Calculated properties

At the DFT (PBEsol) level, the band of the bend of OH bonded to Si (the higher in wavenumber of 2 such; one mode per cell) at the reacting site after the step O-H* + SiMe3(OMe) → O-SiMe2(OMe)* + CH4 on a-SiO2 terminated by OH at an areal density of 4.1 nm⁻² (1.5 nm² supercell) (remark: not checked against measurements; one small patch, and a learned potential made the glass; the product may have lower forms; rough, from few k-points) shows an infrared band strength per cell, summed over the two in-plane axes of 240 km/mol.
According to r²SCAN+rVV10, the band of the Si-H stretch of SiH bonded to three Si (one mode per cell) at the reacting site after the step SbH3(g) → SbH2* + H* (at the two atoms of one dimer (bare Si and bare Si)) on clean Si(001)-2×1 (2.4 nm² cell) (remark: not checked against measurements; the product may have lower forms) has an out-of-plane IR intensity per cell of 11 km/mol.
At the r²SCAN+rVV10 level, the band of the bend of NH bonded to two Si (the 2nd highest in wavenumber of 3 such; 2 modes per cell) at the reacting site after the step N-H* + Si(nPr)Cl3 → N-Si(nPr)Cl2* + HCl on β-Si3N4(0001) surface terminated with 6.0 NH2 and 6.0 NH per nm² (1.5 nm² supercell) (remark: not checked against measurements; the product may have lower forms) shows an out-of-plane IR intensity per cell of 10 km/mol.